Calculations on the reaction C2H5S* + H2 → C2H6S + H* at a full inhibitor layer of diethyl sulfide (bound by Et2S → C2H5S* + C2H5*; 2.5 per nm²) on clean Ru(0001) surface (cell footprint 1.57 nm²) with r2SCAN+rVV10 (remark: this method missed its lab check on layers' densities and losses; a bond of the adsorbed molecule is much longer than in the gas; the reference surface relaxed to a lower form) yield an activation barrier from the adsorbed state of 1.42 eV.

Calculations on the reaction [C2H6N]* + Ru(acac)2(CO)2 → [C2H6N]Ru(acac)2(CO)* + CO (Ru(acac)2(CO)2 = bis(acetylacetonato)dicarbonylruthenium) at a full inhibitor layer of bis(dimethylamino)dimethylsilane (bound by SiMe2(NMe2)2 → SiC4H12N* + C2H6N*; 1.1 per nm²) on bare TiN(100) (1.78 nm² cell, gas at 10 Pa) with transition-state theory on rev-vdW-DF2//r2SCAN+rVV10 (remark: not checked against measurements; a structure isn't fully relaxed; from a constrained structure, not a true saddle; the true top may be higher; with estimated vibrations) yield a log₁₀ of the net reaction rate per surface site (s⁻¹) at 150 °C, side reactions ignored of -24.4, a log₁₀ of the net reaction rate per surface site (s⁻¹) at 250 °C, side reactions ignored of -20.8 and a log₁₀ of the net reaction rate per surface site (s⁻¹) at 350 °C, side reactions ignored of -18.2.

Calculations on HfCl4 adsorbed on a full inhibitor layer of butanoic acid (bound by nPrCOOH + OH* → C4H7O2* + H2O; 5.0 per nm²) on amorphous HfO2 with 6.7 OH per nm² (1.19 nm² cell) with transition-state theory on ωB97M-V//r2SCAN+rVV10 (remark: not checked against measurements; one patch of a glass that a learned potential made; with estimated vibrations) yield a 150 °C rate constant for desorption as the intact molecule, as log10(k/s⁻¹) of 11.4, a 250 °C rate constant for desorption as the intact molecule, as log10(k/s⁻¹) of 12.4 and a 350 °C rate constant for desorption as the intact molecule, as log10(k/s⁻¹) of 13.1.

With transition-state theory on r2SCAN+rVV10, we obtain for MoOF4 adsorbed on a full inhibitor layer of aniline (bound by aniline → C6H6N* + ½ H2; 2.7 per nm²), less one molecule per cell, on clean W(110) surface (cell footprint 1.48 nm²) (remark: not checked against measurements; with estimated vibrations) an Arrhenius E_des for intact molecular desorption at 400 °C of 4.39 eV, a log10 of the prefactor of molecular desorption in s⁻¹ at 400 °C of 18.5, a 250 °C rate constant for desorption as the intact molecule, as log10(k/s⁻¹) of -23.9, a 400 °C rate constant for desorption as the intact molecule, as log10(k/s⁻¹) of -14.4 and a 550 °C rate constant for desorption as the intact molecule, as log10(k/s⁻¹) of -8.4.